DFT results

With transition-state theory on HSE06-D3(BJ)//r²SCAN+rVV10, we obtain for bis(cyclopentadienyl)cobalt adsorbed on a full inhibitor layer of (dimethylamino)trimethylsilane (bound by SiMe3(NMe2) + H* → SiC3H9* + C2H7N; 0.7 per nm²) on methylated amorphous SiO2 (a model of SiOCH), with 2.8 Si-CH3 and 1.4 OH per nm² (1.45 nm² cell) (remark: not checked against measurements; one patch of a glass that a learned potential made; the slab may have a lower form; with estimated vibrations) an Arrhenius activation energy E$_a$,des for desorption of the intact molecule, T = 250 °C of 0.56 eV, a lg(k$_{des}$/s⁻¹), molecular desorption, T = 150 °C of 9.5, a lg(k$_{des}$/s⁻¹), molecular desorption, T = 250 °C of 10.8 and a lg(k$_{des}$/s⁻¹), molecular desorption, T = 350 °C of 11.6.